We ran r²SCAN ΔSCF on r²SCAN+rVV10 geometries on a C atom (in C7H9O2Si; bonded to H and 2 C; one of 5 alike) of the adsorbed product of the step O-SiPh(OMe)2* + H2O → O-SiPh(OH)(OMe)* + MeOH (earlier: SiPh(OMe)3 binds at O-H and loses OMe as MeOH) on (101) face of alpha-cristobalite SiO2 carrying 4.9 hydroxyls per square nanometre as single silanols (coverage = 0.61/nm2) (remark: not checked against measurements; the product may have lower forms) and found that its core-level C 1s binding-energy shift (relative to C bonded to H and 2 C in gaseous SiPh(OMe)3, 1.39 and 1.40 Å from its heavy neighbours) is 0.16 eV, its initial-state part of the C 1s shift (relative to C bonded to H and 2 C in gaseous SiPh(OMe)3, 1.39 and 1.40 Å from its heavy neighbours) is 0.55 eV and its final-state (screening) part of the C 1s shift (relative to C bonded to H and 2 C in gaseous SiPh(OMe)3, 1.39 and 1.40 Å from its heavy neighbours) is -0.39 eV.
When the gas-phase reaction ZrCl(NH2)3 → ZrCl(NH2)2 + NH2 is calculated with a collision-limit estimate on ωB97M-V//PBE0-D3(BJ) (remark: not checked against measurements), the log10 of an upper bound on the high-pressure rate constant in s⁻¹ at 200 °C is -27.7, the log10 of an upper bound on the high-pressure rate constant in s⁻¹ at 300 °C is -19.8 and the log10 of an upper bound on the high-pressure rate constant in s⁻¹ at 400 °C is -14.2.
We ran B2GP-PLYP-D3(BJ)//ωB97X-D3(BJ) on the vapor-phase elimination of atomic Br from RuO2Br2 to give RuO2Br (remark: not checked against measurements) and found that its BDE(0 K) is 2.16 eV.
When *Al(CH3)3Br + *TiBr3 → *Al(CH3)2Br + *Ti(CH3)Br3 on Al-terminated Al3Ti(110) is calculated with RPBE//rev-vdW-DF2 (remark: this method puts whole depositions too far uphill; the program warned about an electronic state; an adsorbate has partly split), the reaction energy relative to isolated adsorbed species, without coadsorbate interactions is -0.19 eV.